Q: What does hybrid DFT (HSE06) give for tetragonal HfPd5Sc4 in P4/mmm, tetragonal (remark: doubtful: it includes the strain energy of another functional's geometry)?
A: The formation enthalpy is -1.0 eV per atom.

Task: estimate the DFT (r2SCAN) result for a Ti-for-Zr substitution (Ti_Zr) in cubic Ru7Si6Zr4 in Im-3m, cubic (1 out of 8).
Answer: energy of substitution 0.6 eV